Immm K2PtS2(001) on P21/c TaON(100) / r2SCAN+rVV10 with HSE06 band edges / valence-band edge of the film above that of the substrate 2.14 eV / conduction-band edge of the film above that of the substrate 1.46 eV
Fd-3m ZnGa2O4(100) on I-42d ZnSiAs2(101) / r2SCAN+rVV10 with HSE06 band edges / valence-band edge of the film above that of the substrate -3.74 eV / conduction-band edge of the film above that of the substrate -1.02 eV
MoSe2(0001) [P6_3/mmc] covered by GeSb2Te4(0001) [R-3m] / r2SCAN+rVV10 with HSE06 band edges / valence-band edge of the film above that of the substrate 0.598 eV / conduction-band edge of the film above that of the substrate -0.576 eV
P-3c1 Mg4Nb2O9(0001) on P63/mmc MoSe2(0001) / r2SCAN+rVV10 with HSE06 band edges / valence-band edge of the film above that of the substrate -0.689 eV / conduction-band edge of the film above that of the substrate 3.16 eV